Calculated properties

1. Ti6Ga2BC (Fm-3m): rVV10 formation energy -0.48 eV per atom
2. Cs2KRhCl6 (Fm-3m): DFT (PBEsol) bulk modulus 22 GPa
3. InScAl6N8 (P3m1): WC (remark: doubtful: it includes the strain energy of another functional's geometry) formation energy -1.28 eV per atom
4. K2HOCl (P2_1/m): DFT (PBEsol) static dielectric constant 6.8
5. Cu2CdSnSSe3 (Cm): DFT (PBEsol) shear modulus (Hill average) 22.38 GPa, Young's modulus (Hill average) 60.27 GPa, highest zone-centre vibration of the computed cell 304.9 cm⁻¹, Poisson's ratio (Hill average) 0.346, longitudinal speed of sound in a polycrystal 4.114 km/s, transverse speed of sound in a polycrystal 1.994 km/s
6. WGeSi (C2/m): DFT (r2SCAN) density 11.08 g/cm³, mean distance to the nearest neighbour 2.627 Å, lattice constant a 8.624 Å, lattice constant b 3.268 Å, lattice constant c 6.541 Å, β of the conventional cell 112.2 °
7. PbZnSSe (P6_3mc), under 1 GPa pressure: DFT (LDA) lowest optical phonon at the zone centre (negative if imaginary) 20.20 cm⁻¹
8. Cu2InGaSe4 (I-4): DFT (PBEsol) bulk modulus 66 GPa
9. TaNb2C3 (P-6m2): DFT (r2SCAN) volume 11.6 Å³ per atom
10. KAgPtF6 (P312), using the RbAgPtF6 cell parameters: r2SCAN+D3(BJ)-ATM mean electronic relative permittivity 2.212, long-wavelength refractive index (mean over directions) 1.487, birefringence (extraordinary less ordinary index) -0.131
11. RuCoNiAl3 (P4mm), biaxially strained by +2% in the (001) plane: MS-B86bl density of states within about 0.2 eV of the Fermi level 0.359 states/eV per atom, energy relative to the unstrained cell 10.03 meV/atom, mean in-plane stress, positive in tension 6.505 GPa
12. Si2Ge3C (Imm2), +1.5% shear strain between [010] and [100]: hybrid DFT (HSE06) energy relative to the unstrained cell 0.718 meV/atom, shear stress 0.860 GPa
13. BaMg3La2 (P4/mmm), -4.5% uniaxial strain along [110], other dimensions held: hybrid DFT (HSE06) (remark: without LO-TO splitting) highest zone-center phonon frequency 222 cm⁻¹
14. RbLi2SbBr6 (R-3), biaxially strained by -1.6% in the (0001) plane: vdW-DF-cx calculated band gap 3.06 eV
15. BaTl2S2Se2 (Cccm): DFT (PBEsol) mean electron effective mass 0.37 electron masses
16. CdAlSbSe (R3m): PBEsol0 calculated band gap 1.73 eV